First-principles data

Task: estimate the HSE06 on r2SCAN+rVV10 geometries result for Al-doped, O-deficient tetragonal Hf0.5Zr0.5O2 (P42/nmc) with Al on 12.5% of cation sites and compensating vacancies on 3.12% of O sites (film constrained in plane to the (111) net of the polar phase, biaxially strained by +2%, own lowest-energy orientation, alloy modeled by one Hf14Zr14Al4O62 SQS) (remark: the same calculation in r2SCAN+rVV10 missed its lab check; the tetragonal cell is distorted, and is tetragonal only on average).
Answer: energy relative to the monoclinic film -37.0 meV per formula unit